Calculated properties

formula & symmetry & system & functional & electric field gradient Vzz at the Fe site [10²¹ V/m²] & ηQ(Fe) \\
\hline
orthorhombic Cd₂Zn₅Fe₂S₁₀ & No. 28 & element: Fe & r²SCAN+rVV10 & -3.45 & 0.42 \\